DFT results

1. MnSb, (10-10) film, about 10 Å thick, with As for the outermost Sb: LDA magnetic moment per atom 1.51 Bohr magnetons per atom
2. Fe, film, in (110) orientation,, t ≈ 11 Å, outermost Fe atoms replaced with Ir: PBEsol (remark: doubtful) magnetic moment per atom 0.31 Bohr magnetons per atom
3. Fe3Mn2 in No. 69: RPBE magnetic moment per atom 1.64 Bohr magnetons per atom
4. NiAs-type CrSb in No. 194, (11-20) slab, slab thickness = 5.9 Å: PBEsol magnetic moment per atom 1.50 Bohr magnetons per atom
5. BiMn in No. 194, (10-10) slab, slab thickness = 11.2 Å: PBE magnetic moment per atom 1.79 Bohr magnetons per atom
6. NiO8Cl2 in No. 148, 2D sheet, 2L: LDA+U magnetic moment per atom 0.18 Bohr magnetons per atom
7. CrMnTe2 in P-3m1, (10-10) surface, 7.1 Å film: PBE magnetic moment per atom 1.90 Bohr magnetons per atom
8. SnCuMn2 in No. 40, (100) slab, slab thickness = 6.4 Å: PBEsol magnetic moment per atom 1.43 Bohr magnetons per atom